tellurite (TeO2) / r2SCAN+rVV10 / formation energy per atom: -1.11 eV atom⁻¹ [measured: formation enthalpy = -323 kJ/mol, or -1.12 eV/atom (orthorhombic)]
Sc4N2S3 in C2/m, No. 12 / DFT-HSE06 / high-frequency dielectric constant: 6.36 / refractive index: 2.52 / optical anisotropy Δn: 0.088 / sub-gap reflectivity R: 0.187 / αel: 24.0 Å³ per formula unit